First-principles data

formula & space group & system & theory & remark & result \\
\hline
Fe-Co-Mn compound FeCo$_{4}$Mn & No. 191 & -2.4% uniaxial strain along [0001] & PBEsol & doubtful & unit-cell parameter a 3.914 Å; c-axis length 4.726 Å; crystal density 9.178 g/cm^3; average nearest-neighbor distance 2.294 Å; shortest center-to-vertex distance in the Mn coordination polyhedron 2.363 Å; maximum distance from Mn to its first-shell neighbors 2.558 Å \\
In$_{2}$GaSb$_{2}$As & No. 156 & - & r2SCAN & - & crystal density 5.545 g/cm^3; average nearest-neighbor distance 2.643 Å; unit-cell parameter a 4.431 Å; c-axis length 10.88 Å; mean bond length between the Sb site and its 4 nearest neighbours 2.760 Å \\
ordered HfGeSe$_{0.5}$S$_{0.5}$ & No. 99 & - & PET-OMAD-S (machine-learned potential) & - & elastic stiffness coefficient c$_{44}$ 68.53 GPa; Hill-averaged Poisson ratio 0.259; polycrystalline P-wave velocity 4.749 km s⁻¹; transverse wave speed c$_{T}$ in a polycrystalline solid 2.709 km s⁻¹; θ$_{D}$ from elastic constants 344.5 K \\
Mg-Ti-Rh compound Mg$_{3}$TiRh$_{4}$ & No. 166 & - & rMS-RPBEl & - & formation energy per atom -0.6 eV/atom \\
TiZnIn2 & P4/mmm & - & PET-OMat-S (machine-learned potential) & - & elastic stiffness coefficient c$_{44}$ 40.76 GPa; Hill-averaged Poisson ratio 0.283; polycrystalline P-wave velocity 4.224 km s⁻¹; transverse wave speed c$_{T}$ in a polycrystalline solid 2.324 km s⁻¹; θ$_{D}$ from elastic constants 288.4 K \\
Cu2NiSiO4 & P2/m & - & PBE0 & - & net magnetic moment μ 0.2 μB per atom \\
Sc$_{4}$As$_{3}$N & No. 221 & - & PET-OMAD-S (machine-learned potential) & - & formation energy per atom -1.2 eV/atom \\
Mn-Zn-Ga-Sn compound Mn$_{6}$ZnGaSn$_{4}$ & No. 191 & - & PBEsol+DMFT & - & computed energy band gap 0.0 eV \\
Cu-Rh-Al compound Cu$_{3}$RhAl$_{4}$ & No. 65 & - & PBEsol & - & DOS near E$_{F}$ (about ±0.2 eV) 0.208 states/eV per atom; Hill shear modulus 59.96 GPa; VRH-averaged elastic modulus E 159.2 GPa; Hill-averaged Poisson ratio 0.327; polycrystalline P-wave velocity 6.019 km s⁻¹; transverse wave speed c$_{T}$ in a polycrystalline solid 3.050 km s⁻¹ \\
copper mercury indium sulfide CuHg$_{2}$InS$_{4}$ & No. 8 & - & r2SCAN & - & formation energy per atom -0.4 eV/atom \\
NbCoGa2 & P4/mmm & -3% uniaxial strain along [100] & r2SCAN+rVV10 & - & net magnetic moment μ 0.1 μB per atom \\
ordered Ba$_{0.25}$Sr$_{0.5}$Ca$_{0.25}$S & No. 10 & - & r2SCAN & - & harmonic mean of the directional hole effective masses 0.572 m0 \\